Calculated properties

r²SCAN predicts that a Ga atom (with a share of the trapped electrons; neighbours O at 2.11, 2.17 and 2.18 Å; nearest metal Ga at 3.08 Å; 3.15 Å from the defect) at interstitial H (charge -1; as a hydroxyl; nearest metals Ga at 2.5 Å, Ga at 2.6 Å, Ga at 2.9 Å, Ga at 3.2 Å and Ga at 3.2 Å) in amorphous Ga2O3 (remark: such values missed their lab check; a learned potential made the glass; it may ionize in a larger cell; metals trap two of the electrons) has a C_Q (e²qQ/h) of ⁷¹Ga of 9.9 MHz and an EFG asymmetry parameter η of 0.76.
LAK on r²SCAN geometries gives a Ga atom (with a share of the trapped electrons; neighbours O at 1.95, 1.97 and 2.03 Å; nearest metal Zn at 2.41 Å; 1.56 Å from the defect) at an O vacancy (charge 0; the missing O was bonded to 2 Ga and 1 Zn; nearest metals Zn at 1.3 Å, Ga at 1.6 Å, Ga at 2.8 Å, Ga at 3.2 Å and Ga at 3.5 Å) in amorphous gallium zinc oxide with an atomic Ga:Zn ratio of 2:1 (remark: such values missed their lab check; a learned potential made the glass; includes a lasting rearrangement of the glass) a C_Q (e²qQ/h) of ⁷¹Ga of -32.6 MHz and an EFG asymmetry parameter η of 0.17.
r²SCAN predicts that a Ga atom (bonded to 5 O; 3.47 Å from the defect) at interstitial H (charge -1; as a hydroxyl; nearest metals Zn at 2.3 Å, In at 2.4 Å, In at 2.5 Å, In at 3.0 Å and In at 3.2 Å) in amorphous oxide with a metal composition of In:Ga:Zn = 3:1:1 (remark: such values missed their lab check; a learned potential made the glass; it may ionize in a larger cell; metals trap two of the electrons, and in HSE06 such forms are almost never as stable as charge +1) has a C_Q (e²qQ/h) of ⁷¹Ga of 21.0 MHz and an EFG asymmetry parameter η of 0.41.
HSE06 on r²SCAN geometries gives a Ga atom (bonded to 5 O at 1.85 to 2.28 Å) in amorphous indium gallium oxide with an atomic In:Ga ratio of 3:1 (defect-free, quenched sample 6) (remark: such values missed their lab check; a learned potential made the glass; the sign means little, as η is near 1) a C_Q (e²qQ/h) of ⁷¹Ga of 18.3 MHz.
LAK on r²SCAN geometries predicts that a Ga atom (bonded to 4 O; 3.90 Å from the defect) at an O vacancy with one H 3.7 Å away (charge -1; as H on metal; the missing O was bonded to 1 In and 2 Zn; the metals nearest to the vacant site are In at 1.7 Å, Zn at 1.8 Å, Zn at 1.9 Å, Zn at 2.5 Å and Zn at 3.2 Å) in low-density amorphous InGaZnO4 (5.24 g/cm³) (remark: such values missed their lab check; a learned potential made the glass; metals trap two of the electrons, and in HSE06 such forms are almost never as stable as charge +1; the sign means little, as η is near 1) has a C_Q (e²qQ/h) of ⁷¹Ga of 15.2 MHz.
HSE06 on r²SCAN geometries gives a Ga atom (bonded to 4 O; 3.73 Å from the defect) at an O vacancy (charge +2; the missing O was bonded to 1 In, 2 Ga and 1 Zn; nearest metals Ga at 1.9 Å, Zn at 2.2 Å, In at 2.3 Å, Ga at 2.4 Å and Ga at 3.5 Å) in amorphous In-Ga-Zn oxide (In:Ga:Zn = 1:4:1) (remark: such values missed their lab check; a learned potential made the glass; includes a lasting rearrangement of the glass) a C_Q (e²qQ/h) of ⁷¹Ga of -19.8 MHz.
r²SCAN gives a Ga atom (bonded to 4 O; 3.46 Å from the defect) at an O vacancy (charge 0; the missing O was bonded to 2 Ga and 2 Zn; nearest metals Ga at 1.5 Å, Zn at 1.5 Å, Ga at 1.9 Å, Zn at 2.9 Å and Ga at 3.5 Å) in amorphous gallium zinc oxide with an atomic Ga:Zn ratio of 1:2 (remark: such values missed their lab check; a learned potential made the glass) a C_Q (e²qQ/h) of ⁷¹Ga of 13.5 MHz and an EFG asymmetry parameter η of 0.68.
HSE06 on r²SCAN geometries predicts that a Ga atom (with a share of the trapped electrons; neighbours O at 1.85, 1.85 and 1.90 Å; nearest metal Zn at 2.53 Å; 2.56 Å from the defect) at interstitial H (charge -1; as a hydroxyl; nearest metals Zn at 2.3 Å, Zn at 2.4 Å, Zn at 2.6 Å, Ga at 2.6 Å and Zn at 2.6 Å) in amorphous Ga-Zn oxide (Ga:Zn = 1:5) (remark: such values missed their lab check; a learned potential made the glass; metals trap two of the electrons, and in HSE06 such forms are almost never as stable as charge +1; includes a lasting rearrangement of the glass) has a C_Q (e²qQ/h) of ⁷¹Ga of 9.3 MHz and an EFG asymmetry parameter η of 0.77.